{"formula": "RhGeSe", "sg": "P2₁", "xc": "r2SCAN meta-GGA", "energy separation between the two highest valence bands [eV]": 0.19}
{"formula": "C₁₄H₈I₂N₄", "sg": "P2₁/c", "xc": "r2SCAN+rVV10", "energy separation between the two highest valence bands [eV]": 0.00}
{"formula": "Ba₄Te₃Br₂", "sg": "C2/m", "xc": "r2SCAN+rVV10", "energy separation between the two highest valence bands [eV]": 0.01}
{"formula": "BiIn₂Se₄I", "sg": "Pnma", "xc": "r2SCAN+rVV10", "energy separation between the two highest valence bands [eV]": 0.00}
{"formula": "C₄H₇BF₂N₂O₂", "sg": "P2₁/c", "xc": "r2SCAN+rVV10", "energy separation between the two highest valence bands [eV]": 0.00}
{"formula": "Na₇O₂Br₃", "sg": "I4/mmm", "xc": "r2SCAN meta-GGA", "energy separation between the two highest valence bands [eV]": 0.00}
{"formula": "HfS₂", "sg": "P6₃/mmc", "xc": "r2SCAN+rVV10", "energy separation between the two highest valence bands [eV]": 0.00}
{"formula": "Ba2YInO5", "sg": "Cmc21", "xc": "r2SCAN meta-GGA", "energy separation between the two highest valence bands [eV]": 0.00}